Fm-3m HgF2(110) on Fd-3m Si(110), fit 4 by r2SCAN+rVV10 with HSE06 band edges => VBO (film − the substrate) -2.25 eV, CBO (film − the substrate) -0.876 eV
gadolinium oxide (110) deposited on Cu3VS4(110) by r2SCAN+rVV10 => work of interfacial separation 1.12 J/m2, minimum atom–atom distance between film and substrate 1.84 angstrom, interfacial dipole -1.44 eV
iron(II) fluoride (110)/trigonal silica(01-11) stack by r2SCAN+rVV10 with HSE06 band edges => VBO (film − the substrate) 3.56 eV, CBO (film − the substrate) -0.592 eV
strontium yttrium oxide (001) deposited on strontium fluoride (111) by r2SCAN+rVV10 => work of interfacial separation 0.844 J/m2, minimum atom–atom distance between film and substrate 2.39 angstrom, interfacial dipole 0.0568 eV